crystal & space group & system & method & Bader charge of the P atom in charge state +5 [e] & Bader charge of the P atom in charge state +3 [e] & Bader charge of the P atom in charge state +1 [e] \\
\hline
Zn2SnO4 & P4122 & interstitial P & r²SCAN & 3.88 & 2.45 & 1.34 \\